Calculated properties

MnCr$_{2}$WO$_{8}$ (space group Cmmm), (010) surface, 9.6-Å-thick slab by WC (remark: not the ground state) -> calculated E$_{gap}$ 0.00 eV
Zr$_{2}$WPdSi$_{4}$ (space group Pm) by SevenNet-0 (machine-learned potential) (remark: doubtful: it relaxed to a cell whose proportions differ from the given one's by over 8%) -> volume 16.1 A^3/atom